Q: What does r²SCAN give for a Hf₄FeSi(101) slab (P4/mcc, tetragonal) (d_slab = 4.1 Å)?
A: The E_surf is 2.06 J/m2.

Task: estimate the HSE result for a (101) film of Ti₃Mo₂Zn (≈9-Å-thick layer, film plane {310} in the underlying cubic frame, outermost Ti exchanged for Nb).
Answer: electronic DOS in a window of about ±0.2 eV centered on the Fermi energy 0.725 states/eV per atom